Calculated properties

Calculations on MoPt in P21/m with LDA yield a density of states within about 0.2 eV of the Fermi energy of 0.868 states/eV per atom.
Calculations on Ag2Sc2SSe3 in C2 with HSE06 yield a theoretical density of 4.413 g cm⁻³, a nearest-neighbor distance averaged over all atoms of 2.526 Å, a unit cell dimension a of 13.40 Å, a cell length b of 5.989 Å, a unit-cell edge length c of 6.023 Å and an angle β between the conventional lattice vectors a and c of 116.5 deg.
Calculations on hexagonal ordered CaCuAs₀.₅Sb₀.₅ in No. 187 with PBEsol yield an elastic stiffness coefficient c33 of 70.46 GPa, an elastic stiffness coefficient c44 of 34.80 GPa, a Poisson's ratio (Voigt–Reuss–Hill average) of 0.240, a vL (polycrystal) of 4.679 km s⁻¹, a polycrystalline transverse sound velocity of 2.737 km s⁻¹ and a θD from the mean sound velocity of 327.6 K.
Calculations on orthorhombic AlBiO₄ in No. 63 with evGW0@r2SCAN yield a calculated Eg (direct) of 2.042 eV.
Calculations on tetragonal CaZn₃Ge in No. 99 with r2SCAN yield a resistivity ρ at 300 K of 16.5 μΩ·cm.
Calculations on CaAg3Ga2 in Cmmm with optB88-vdW yield a V/N of 20.0 A^3/atom.
Calculations on trigonal InBPAs in No. 156 with LDA yield a frequency of the lowest Γ-point optical mode (negative values denote imaginary frequencies) of 63.55 cm-1.
With HISS, we obtain for orthorhombic La₂CoRhSi₆ in No. 38 a density of states within about 0.4 eV of the Fermi energy of 0.252 states/eV per atom and a mixing energy relative to LaCoSi₃ and LaRhSi₃ in the I4mm structure of -1.488 meV atom⁻¹.
Calculations on cubic VRh₂Ga in No. 225 with PBEsol (remark: doubtful: the cell is unstable against strain in DFT) yield an elastic stiffness coefficient c11 of 179.8 GPa, an elastic stiffness coefficient c12 of 252.0 GPa and an elastic stiffness coefficient c44 of 91.44 GPa.
With r2SCAN, we obtain for hexagonal BaAuAs in No. 187 a frequency of the lowest Γ-point optical mode (negative values denote imaginary frequencies) of 71.23 cm-1.
Calculations on hexagonal Co₄PtNi in No. 191 (at a pressure of 6 GPa) with r2SCAN yield a calculated bandgap energy of 0.00 eV.
Calculations on tetragonal LaPtGe₂Si in No. 107 with MACE-MPA-0 (machine-learned potential) yield a K0 of 103 GPa.